Calculated properties

Pb2SiGeC4 (P3m1, trigonal) (superlattice with 1/1 periodicity) was studied in PBE, where its crystal density equals 7.867 g/cm3, its mean nearest-neighbour distance equals 2.027 Å, its lattice parameter a equals 3.454 Å, its cell parameter along the c axis equals 11.51 Å, its mean bond length at the Si site for 4-fold coordination equals 2.017 Å and its mean bond length at the Ge site for 4-fold coordination equals 2.055 Å.

CdHgS2 (P3m1) (3 + 3 superlattice) was studied in PBE, where its crystal density equals 5.916 g/cm3, its mean nearest-neighbour distance equals 2.578 Å, its lattice parameter a equals 4.218 Å, its cell parameter along the c axis equals 20.61 Å, its mean bond length at the Cd site for 4-fold coordination equals 2.572 Å and its mean bond length at the Hg site for 4-fold coordination equals 2.590 Å.

Sb2STeI2 (Pmn21) was studied in PBE+D3(BJ), where its crystal density equals 5.745 g/cm3, its mean nearest-neighbour distance equals 2.819 Å, its lattice parameter a equals 4.137 Å, its b-axis length equals 8.781 Å, its cell parameter along the c axis equals 10.45 Å and its mean bond length at the Te site for 3-fold coordination equals 2.919 Å.

Within PBE+D3(BJ), WMoSe3Te (P3m1, trigonal) (superlattice with 2/2 periodicity) is found to have a crystal density of 8.561 g/cm3, a mean nearest-neighbour distance of 2.566 Å, a lattice parameter a of 3.332 Å, a cell parameter along the c axis of 25.99 Å, a mean bond length at the W site for 6-fold coordination of 2.585 Å and a mean bond length at the Mo site for 6-fold coordination of 2.577 Å.

Within PBEsol, face-centered cubic Pd is found to have a crystal density of 12.17 g/cm3, a mean nearest-neighbour distance of 2.739 Å, a lattice parameter a of 3.873 Å and a mean bond length at the Pd site for 12-fold coordination of 2.739 Å. In the lab, Pd (Fm-3m) shows a density of 12 g/cm³ (at STP) and a = 3.89 Å (fcc, 298 K).

CoMnFe2B4 (Pm, monoclinic) (superlattice with 2/2 periodicity) was studied in PBE, where its crystal density equals 6.962 g/cm3, its mean nearest-neighbour distance equals 1.963 Å, its lattice parameter a equals 5.379 Å, its b-axis length equals 2.975 Å, its cell parameter along the c axis equals 8.012 Å and its interaxial angle β in the conventional cell equals 90.23 deg.

Ga2In2P2SbAs (P3m1, trigonal) (superlattice with 1/1 periodicity) was studied in PBEsol, where its crystal density equals 5.131 g/cm3, its mean nearest-neighbour distance equals 2.493 Å, its lattice parameter a equals 4.129 Å, its cell parameter along the c axis equals 13.76 Å, its mean bond length at the As site for 4-fold coordination equals 2.496 Å and its mean bond length at the Sb site for 4-fold coordination equals 2.731 Å.

Within PBEsol, Ga2Al2P2AsSb (P-4, tetragonal) (superlattice with 2/2 periodicity) is found to have a crystal density of 4.112 g/cm3, a mean nearest-neighbour distance of 2.413 Å, a lattice parameter a of 5.683 Å, a cell parameter along the c axis of 11.30 Å, a mean bond length at the Ga site for 4-fold coordination of 2.456 Å and a mean bond length at the Al site for 4-fold coordination of 2.464 Å.

Sr2TaSnO6 (P4/mmm) was studied in r2SCAN, where its crystal density equals 6.958 g/cm3, its mean nearest-neighbour distance equals 2.190 Å, its lattice parameter a equals 4.071 Å, its cell parameter along the c axis equals 8.221 Å and its mean bond length at the Sr site for 12-fold coordination equals 2.889 Å.

Zr2CN (P-3m1, trigonal) (superlattice with 1/1 periodicity) was studied in PBEsol, where its crystal density equals 7.036 g/cm3, its mean nearest-neighbour distance equals 2.305 Å, its lattice parameter a equals 3.211 Å, its cell parameter along the c axis equals 5.510 Å, its mean bond length at the N site for 6-fold coordination equals 2.319 Å and its mean bond length at the C site for 6-fold coordination equals 2.301 Å.

Within PBE, Al2SbAs (P-4m2) (2 + 2 superlattice) is found to have a crystal density of 3.889 g/cm3, a mean nearest-neighbour distance of 2.575 Å, a lattice parameter a of 4.236 Å, a cell parameter along the c axis of 11.93 Å, a mean bond length at the As site for 4-fold coordination of 2.524 Å and a mean bond length at the Sb site for 4-fold coordination of 2.660 Å.

Within PBE, Al4P3As (Amm2, orthorhombic) is found to have a crystal density of 2.663 g/cm3, a mean nearest-neighbour distance of 2.395 Å, a lattice parameter a of 3.933 Å, a b-axis length of 7.865 Å, a cell parameter along the c axis of 11.12 Å and a mean bond length at the Al site for 4-fold coordination of 2.408 Å.

Within r2SCAN, Au6ScMg (P-3m1, trigonal) (superlattice with 2/2 periodicity) is found to have a crystal density of 14.63 g/cm3, a mean nearest-neighbour distance of 2.911 Å, a lattice parameter a of 5.856 Å, a cell parameter along the c axis of 9.560 Å, a mean bond length at the Sc site for 12-fold coordination of 2.930 Å and a mean bond length at the Mg site for 12-fold coordination of 2.921 Å.

Within PBEsol, InMnNiCu (P4/mmm, tetragonal) (superlattice with 2/2 periodicity) is found to have a crystal density of 8.851 g/cm3, a mean nearest-neighbour distance of 2.601 Å, a lattice parameter a of 4.233 Å, a cell parameter along the c axis of 12.23 Å, a mean bond length at the Ni site for 8-fold coordination of 2.583 Å and a mean bond length at the Cu site for 8-fold coordination of 2.639 Å.

Within PBEsol, Ti2Hf2CN (P2, monoclinic) (superlattice with 2/2 periodicity) is found to have a crystal density of 9.339 g/cm3, a mean nearest-neighbour distance of 2.127 Å, a lattice parameter a of 5.478 Å, a b-axis length of 6.105 Å, a cell parameter along the c axis of 5.490 Å and an interaxial angle β in the conventional cell of 112.0 deg.

Pb4C2SnGe (P3m1, trigonal) (superlattice with 1/1 periodicity) was studied in PBE, where its crystal density equals 8.313 g/cm3, its mean nearest-neighbour distance equals 2.465 Å, its lattice parameter a equals 3.709 Å, its cell parameter along the c axis equals 17.50 Å, its mean bond length at the Ge site for 4-fold coordination equals 2.943 Å and its mean bond length at the Sn site for 4-fold coordination equals 3.556 Å.

Within LDA, PtK2Se2 (Immm, orthorhombic) is found to have a crystal density of 5.678 g/cm3, a mean nearest-neighbour distance of 2.785 Å, a lattice parameter a of 3.726 Å, a b-axis length of 7.137 Å, a cell parameter along the c axis of 9.485 Å and a mean bond length at the Se site for 2-fold coordination of 2.463 Å.

Mn2SbAs (P-6m2, hexagonal) (superlattice with 3/3 periodicity) was studied in PBEsol, where its crystal density equals 7.604 g/cm3, its mean nearest-neighbour distance equals 2.547 Å, its lattice parameter a equals 3.743 Å, its cell parameter along the c axis equals 16.55 Å, its mean bond length at the Sb site for 6-fold coordination equals 2.616 Å and its mean bond length at the As site for 6-fold coordination equals 2.514 Å.

GaIn2AlN4 (Pm, monoclinic) (superlattice with 2/2 periodicity) was studied in PBE, where its crystal density equals 5.887 g/cm3, its mean nearest-neighbour distance equals 1.993 Å, its lattice parameter a equals 5.869 Å, its b-axis length equals 3.361 Å, its cell parameter along the c axis equals 10.94 Å and its interaxial angle β in the conventional cell equals 90.55 deg.

Within PBEsol, InAlGa2As2Sb2 (Pm, monoclinic) (superlattice with 2/2 periodicity) is found to have a crystal density of 5.199 g/cm3, a mean nearest-neighbour distance of 2.523 Å, a lattice parameter a of 8.491 Å, a b-axis length of 4.243 Å, a cell parameter along the c axis of 11.96 Å and an interaxial angle β in the conventional cell of 90.06 deg.

Within PBE, HfMoCN (P-3m1) (4 + 4 superlattice) is found to have a crystal density of 10.84 g/cm3, a mean nearest-neighbour distance of 2.244 Å, a lattice parameter a of 3.060 Å, a cell parameter along the c axis of 22.72 Å, a mean bond length at the N site for 6-fold coordination of 2.268 Å and a mean bond length at the C site for 6-fold coordination of 2.266 Å.

Within PBE, Mg2AuAgZnCd (P-6m2) (1 + 1 superlattice) is found to have a crystal density of 7.790 g/cm3, a mean nearest-neighbour distance of 2.768 Å, a lattice parameter a of 4.666 Å, a cell parameter along the c axis of 6.006 Å, a mean bond length at the Zn site for 11-fold coordination of 2.951 Å and a mean bond length at the Cd site for 11-fold coordination of 2.975 Å.

Within r2SCAN, LuCsSe2 (R-3m, rhombohedral) is found to have a crystal density of 6.165 g/cm3, a mean nearest-neighbour distance of 3.030 Å, a lattice parameter a of 4.166 Å, a cell parameter along the c axis of 25.04 Å and a mean bond length at the Se site for 3-fold coordination of 2.846 Å.

Within PBEsol, Ti2NbVSi3Pd (Pmm2, orthorhombic) (superlattice with 1/1 periodicity) is found to have a crystal density of 6.332 g/cm3, a mean nearest-neighbour distance of 2.572 Å, a lattice parameter a of 3.427 Å, a b-axis length of 4.136 Å, a cell parameter along the c axis of 7.963 Å and a mean bond length at the V site for 12-fold coordination of 2.701 Å.

Within PBE, Nb2Zr2TaHfN6 (P3m1, trigonal) (superlattice with 1/1 periodicity) is found to have a crystal density of 9.880 g/cm3, a mean nearest-neighbour distance of 2.229 Å, a lattice parameter a of 3.177 Å, a cell parameter along the c axis of 15.61 Å, a mean bond length at the Hf site for 6-fold coordination of 2.242 Å and a mean bond length at the Ta site for 6-fold coordination of 2.204 Å.

Mg2TeSe (P4/nmm, tetragonal) (superlattice with 4/4 periodicity) was studied in PBE, where its crystal density equals 4.435 g/cm3, its mean nearest-neighbour distance equals 2.762 Å, its lattice parameter a equals 4.084 Å, its cell parameter along the c axis equals 22.92 Å, its mean bond length at the Se site for 6-fold coordination equals 2.822 Å and its mean bond length at the Te site for 6-fold coordination equals 2.941 Å.

Ca2SrBaN2Cl2 (R3m, rhombohedral) (superlattice with 1/1 periodicity) was studied in PBE, where its crystal density equals 3.755 g/cm3, its mean nearest-neighbour distance equals 2.664 Å, its lattice parameter a equals 3.822 Å, its cell parameter along the c axis equals 42.36 Å and its mean bond length at the Sr site for 3-fold coordination equals 2.580 Å.

Within PBEsol, PtCoSi2 (P4mm, tetragonal) is found to have a crystal density of 10.15 g/cm3, a mean nearest-neighbour distance of 2.337 Å, a lattice parameter a of 3.194 Å, a cell parameter along the c axis of 4.974 Å and a mean bond length at the Pt site for 6-fold coordination of 2.469 Å.

Within PBE, Zn2CdMgS3Te (Pmm2, orthorhombic) (superlattice with 1/1 periodicity) is found to have a crystal density of 4.166 g/cm3, a mean nearest-neighbour distance of 2.463 Å, a lattice parameter a of 4.090 Å, a b-axis length of 4.137 Å, a cell parameter along the c axis of 11.57 Å and a mean bond length at the Cd site for 4-fold coordination of 2.684 Å.

Hf2SnZrO8 (Cmmm, orthorhombic) (superlattice with 2/2 periodicity) was studied in PBE, where its crystal density equals 7.519 g/cm3, its mean nearest-neighbour distance equals 2.096 Å, its lattice parameter a equals 6.876 Å, its b-axis length equals 6.897 Å, its cell parameter along the c axis equals 12.94 Å and its mean bond length at the Sn site for 6-fold coordination equals 2.101 Å.

Within PBEsol, SnAgPd2 (Fm-3m, cubic) is found to have a crystal density of 11.17 g/cm3, a mean nearest-neighbour distance of 2.768 Å, a lattice parameter a of 6.392 Å and a mean bond length at the Pd site for 8-fold coordination of 2.768 Å.

Within r2SCAN, KTlPb2I6 (C2/m) (2 + 2 superlattice) is found to have a crystal density of 5.534 g/cm3, a mean nearest-neighbour distance of 3.288 Å, a lattice parameter a of 15.32 Å, a b-axis length of 4.669 Å, a cell parameter along the c axis of 23.82 Å and an interaxial angle β in the conventional cell of 90.09 deg.